First-principles data

Ga2TeS2 [I41md] was studied in r2SCAN with independent particles and HSE06's gap, where its Abbe's number equals 11.7, its spread in the absorption edge across light polarizations equals 0.05 eV, its independent-particle electronic dielectric constant equals 6.02, its maximum theoretical power conversion efficiency (PCE) of a solar absorber layer 500 nm thick equals 2.7 % and its α(589 nm) equals 0.00 per μm.